## glassy In₂₃Ge₉.₁Mg₇.₅O₆₀.₃
r²SCAN+rVV10 results
remark: a learned potential made the glass
harmonic heat capacity (500 K): 0.501 J/(g K)
harmonic heat capacity (600 K): 0.518 J/(g K)

## glassy Sn₂₃.₃Si₇.₈In₂.₇O₆₆.₂
r²SCAN+rVV10 results
remark: a learned potential made the glass
harmonic heat capacity (500 K): 0.496 J/(g K)
harmonic heat capacity (600 K): 0.517 J/(g K)